First-principles data

When a bilayer of HfSSe (S-Hf-Se from the bottom) on HfSSe (Se-Hf-S from the bottom) midway between AcB CbA and AcB AcB stacking (atomic planes listed from the bottom, A/B/C for anions and a/b/c for cations) is calculated with r²SCAN+rVV10 (remark: not checked against measurements), the E_rel (reference: AcB CbA stacking) is 3.09 meV per unit cell and the van der Waals gap (distance between facing atomic planes) is 3.173 angstrom.